Calculated properties

Formula & Symmetry & Functional & Total (electronic + ionic) dielectric constant \\
\hline
AgAlO$_2$ (silver aluminate) & P6$_3$/mmc & PBEsol & 11 \\
TiSiC$_2$ & P3m1 & r2SCAN & 18 \\